* monoclinic Co2NiCaO6 [Cm], temperature: 300: Boltzmann equation in PET-MAD, on a structure that the potential relaxed and DFT didn't relative coherence contribution to the lattice thermal conductivity at 300 K (BTE, machine-learned potential) 1.00 %, relative contribution of four-phonon processes to the scattering of heat-carrying modes at 300 K, from the Boltzmann transport equation with a machine-learned potential 5.0 %, mean free path above which phonons carry half of the heat at 300 K (Boltzmann transport, machine-learned potential) 46.7 nm, κ_ph(300 K) along a from Boltzmann transport with a machine-learned force field 40.32 W m-1 K-1, MLIP-based phonon thermal conductivity in the b direction at 300 K from Boltzmann transport theory 42.36 W m-1 K-1, lattice thermal conductivity κ_L in the c direction at 300 K from the phonon BTE with a machine learning interatomic potential 12.14 W m-1 K-1
* tetragonal PdBaF4 [P4/mbm], element: F: r²SCAN-L average nuclear shielding constant of fluorine-19 543 ppm, range of ¹⁹F NMR shieldings across sites 0 ppm